Calculated properties

| compound | system | method | remark | result |
|---|---|---|---|---|
| intermediate of the SiH3-GeH3 + HF reaction (SiGe cluster model, Si–Ge cleavage, in water) | 3 further explicit waters, etchant at 1 mol/L, associative path; at this point: adduct | B3LYP-D4/C-PCM | - | d(Si–Ge) for the bond to the leaving group 2.530 Å; Si–F bond distance (new bond) 1.856 Å; angle between the newly formed bond and the leaving-group bond 177 degrees |
| fluorinated monoclinic ZrO2(-111), with 18.0 F per nm² | ligand transfer F* + BCl3 → Cl* + BFCl2, which hands Cl to a top Zr atom (originally bonded to 5 F and 3 O; already with 2 Cl in place of as many F), 1.33 nm² cell | r2SCAN+rVV10 | a surface atom is also pulled from its site; the starting surface has a lower form; the surface is metastable, as it has a lower form | bond length of the newly formed Cl–Zr bond in the product state 2.31 Å |